Computed values

Within PET-OMat-S (machine-learned potential), In4P3Sb (R3m) is found to have an average volume per atom of 28.8 Å^3/atom.

Within optB88-vdW, InGaAl2Sb3As (Cm) (remark: doubtful: it includes the strain energy of another functional's geometry) is found to have an E_form of -0.25 eV per atom.

PdMnTiHf (P4mm, no. 99) was studied in MACE-MPA-0 (machine-learned potential), where its C44 equals 47.88 GPa, its ν_H equals 0.354, its longitudinal wave velocity of the polycrystalline aggregate equals 4.058 km s⁻¹, its polycrystalline transverse sound velocity equals 1.932 km s⁻¹ and its Debye temperature Θ_D from the average sound velocity equals 258.4 K.

Within PBEsol+D3(BJ), aluminum monotelluride (R3m, no. 160) (at 8 GPa) is found to have a calculated E_gap of 0.00 eV.

Within DFT (PBEsol), InCu2Mg3 (P4/mmm, no. 123) (+0.75% biaxial strain parallel to (001)) (remark: doubtful: the k-mesh, or the interpolation on it, may be too coarse; without LO-TO splitting) is found to have a highest Γ-point phonon frequency of 264 1/cm.

Al2InNAs2 (Cm, no. 8) was studied in r2SCAN meta-GGA, where its average volume per atom equals 19.3 Å^3/atom.

V4InGa (C2/m) was studied in r2SCAN+SOC, where its average volume per atom equals 14.8 Å^3/atom.

HfZrCSe (P-6m2) (on the lattice of HfZrCS) was studied in HSE06 hybrid DFT, where its electronic DOS in a window of about ±0.2 eV centered on the Fermi energy equals 0.139 states/eV per atom.

Within PET-OMat-S (machine-learned potential), PdOsLa2 (Amm2, no. 38) (remark: doubtful: it relaxed to a cell whose proportions differ from the given one's by over 8%) is found to have a G_H of 18.98 GPa, a Hill Young's modulus E_H of 52.50 GPa, a ν_H of 0.383, a longitudinal wave velocity of the polycrystalline aggregate of 3.222 km s⁻¹, a polycrystalline transverse sound velocity of 1.403 km s⁻¹ and a Debye temperature Θ_D from the average sound velocity of 161.9 K.

Within MACE-MPA-0 (machine-learned potential), ordered Cd0.25Hg0.5Zn0.25S0.75Se0.25 (Pm, no. 6) is found to have an E_form of -0.42 eV per atom.

CsCl-type AgLa (Pm-3m, no. 221) was studied in MACE-MPA-0 (machine-learned potential) (remark: without LO-TO splitting), where its highest Γ-point phonon frequency equals 92 1/cm.

BaLa2TiO6 (R3) was studied in r2SCAN meta-GGA, where its bulk elastic modulus equals 96 GPa.

CuAlTe2 (Pm) (at 2 GPa) was studied in rev-vdW-DF2+U (remark: doubtful; without LO-TO splitting), where its highest Γ-point phonon frequency equals 350 1/cm.

Au4Al3Ca (P4/mmm, no. 123) was studied in HSE06 hybrid DFT, where its E_form equals -0.39 eV per atom.

Na2HPS4 (Cm, no. 8) was studied in DFT (PBEsol), where its bulk elastic modulus equals 13 GPa.

Within DFT (PBEsol), YAuCuSi2 (I-4m2) is found to have a bulk elastic modulus of 130 GPa.